Calculated properties

We ran r²SCAN+D3(BJ) on the neutral selenium vacancy (site 2 of 2) in Mo3VS6Se2 in Cm (24-atom simulation cell) and found that its density of states within about 0.4 eV of the Fermi energy is 0.333 states/eV per atom.

When an indium-for-tin substitution in Sc3RuCo2Sn3 in P-62m (1 out of 9) is calculated with r2SCAN, the density of states within about 0.4 eV of the Fermi energy is 0.628 states/eV per atom, the spin polarisation in the vicinity of the Fermi level is -23.43 %, the total magnetic moment per cell is 4.515 Bohr magnetons and the maximum site-projected spin moment is 1.452 Bohr magnetons.

We ran r2SCAN on a neutral Ge interstitial in MgLa2Ni4Ge3 in P-4m2 (30-atom cell) (remark: doubtful: a label or description may not fit the structure that was computed) and found that its maximum host-atom displacement Δr_max is 2.306 Å.

We ran r2SCAN on the (100) surface plane of LaRuPdSi2 in I-4m2 (6.2 Å thick film) and found that its calculated band gap is 0.00 eV.

When SrH2PbO2Br2 in Cm is calculated with HSE06, the enthalpy of formation is -1.63 eV atom⁻¹.

When an arsenic-for-oxygen substitution in iron(II) molybdate in F-43m (1 out of 16) is calculated with PBEsol, the a-axis lattice constant is 8.561 Å, the average of the 2 shortest interatomic distances from the doping site is 2.270 Å and the relative change in volume per atom is 4.373 %.

When the (110) surface plane of Nb4Mn5Al in P4/mmm (4.3 Å thick film) is calculated with PBEsol, the average nearest-neighbor distance is 2.470 Å, the slab thickness d between the centres of the outermost atoms is 2.977 Å and the smallest interatomic separation is 2.439 Å.

When Sr3Pt4Ge2 in C2/m is calculated with mBEEF, the density of states within about 0.4 eV of the Fermi energy is 0.408 states/eV per atom.

We ran HSE06 on K2PdF3Br in Amm2 and found that its calculated smallest valence-to-conduction band gap at the same k-point is 2.797 eV.

We ran HSE06 on the (10-10) surface plane of ZrNi3Ge2 in P63/mmc (3.4 Å thick film) and found that its density of states within about 0.2 eV of the Fermi energy is 0.510 states/eV per atom.

We ran PET-MAD-S 1.6+D3(BJ) (machine-learned potential) on SbAt3 in R-3 (remark: without LO-TO splitting) and found that its highest optical phonon frequency at Γ is 144 1/cm.

When Mo substituting for Fe in FeCo2Ga in Fm-3m (1 in 8) is calculated with r2SCAN, the a-axis lattice constant is 5.697 Å, the average of the 8 shortest interatomic distances from the doping site is 2.480 Å and the relative change in volume per atom is 1.359 %.

When the (100) surface plane of SrAu2Ag2 in I4/mmm (4.1 Å thick film) is calculated with optB88-vdW (remark: doubtful), the density of states within about 0.2 eV of the Fermi energy is 0.249 states/eV per atom.

When the (110) surface plane of RuCoCu2 in P4/mmm (3.5 Å thick film) is calculated with HSE06 (remark: doubtful: it includes the strain energy of another functional's geometry), the surface energy γ is 1.77 J/m^2.

We ran MACE-MPA-0 (machine-learned potential) on In substituting for Ga in NiGaSn in F-43m (1 in 8) and found that its ΔE_sub is 0.37 eV.

We ran PBEsol on the (100) surface plane of Hf4TiC5 in I4/m (10.8 Å thick film) and found that its electron work function is 3.82 eV.

We ran HSE06 on In3AlAs3P in P4/mmm and found that its calculated band gap is 0.00 eV.

We ran PBEsol on the (110) surface of MgTaRu2 in Fm-3m (6.6 Å film) and found that its electron work function is 4.50 eV.

We ran SevenNet-0 (machine-learned potential) on CaGa2SnO6 in R-3 and found that its shear modulus (VRH average) is 49.10 GPa, its VRH Young's modulus is 127.6 GPa, its elastic tensor component C11 is 243.1 GPa, its elastic tensor component C12 is 105.0 GPa, its elastic tensor component C13 is 48.03 GPa and its elastic tensor component C33 is 132.0 GPa.

We ran r2SCAN on ZrHf2S in Cmcm and found that its bulk modulus is 131 GPa.

When Ta2MoOs in Fm-3m is calculated with r2SCAN, the density of states within about 0.4 eV of the Fermi energy is 0.273 states/eV per atom.

We ran PBEsol on a phosphorus-for-antimony substitution in Au3Sb2 in Ibam (25% P-doped) and found that its a-axis lattice constant is 6.438 Å, its lattice parameter b is 11.04 Å, its cell parameter along the c axis is 5.882 Å, its average of the 7 shortest interatomic distances from the doping site is 2.654 Å and its relative change in volume per atom is -5.148 %.

We ran AM05 on Ga substituting for Al in Rh2CuAl in P4/mmm (1 in 8) and found that its density of states within about 0.4 eV of the Fermi energy is 0.846 states/eV per atom.

When the (10-11) surface plane of vanadium(III) sulfide in R-3c (7.0 Å thick film) is calculated with r2SCAN (remark: doubtful), the EA is 5.35 eV.

When barium platinate in C2/m is calculated with PBEsol, the enthalpy of formation is -1.64 eV atom⁻¹.

We ran MACE-MPA-0 (machine-learned potential) on AgInSn in R3m and found that its bulk modulus is 48 GPa.

We ran HSE06 on Mg3CdZn2S6 in R3m and found that its calculated maximum bandgap in the neighbourhood of the Fermi energy is 3.023 eV and its calculated HOMO-LUMO gap is 3.023 eV.

We ran LDA on Sc5SiS4 in I4/m and found that its enthalpy of formation is -1.99 eV atom⁻¹.

When MnGaGe in P4/nmm is calculated with r²SCAN+rVV10, the density of states within about 0.4 eV of the Fermi energy is 0.443 states/eV per atom, the spin polarisation in the vicinity of the Fermi level is -23.55 % and the maximum site-projected spin moment is 3.414 Bohr magnetons. When it is measured, the ordered moment is 1.66 μB (Cu2Sb type, for Mn, M(I) site).

We ran r2SCAN on the neutral titanium vacancy in TiVO3 in R3c (40-atom simulation cell) and found that its total magnetic moment per cell is 1.998 Bohr magnetons and its maximum site-projected spin moment is 2.138 Bohr magnetons.

When the (0001) surface plane of Fe3Pt in R-3m (3.4 Å thick film) is calculated with MEAM (force field) (remark: doubtful), the surface energy γ is 2.50 J/m^2.

We ran r²SCAN-L on YHf3N4 in P63/mmc and found that its density of states within about 0.4 eV of the Fermi energy is 0.287 states/eV per atom.